First-principles data

Ca3SnSe4 (space group Pm-3m) / PBEsol / ΔH_f: -1.65 eV per atom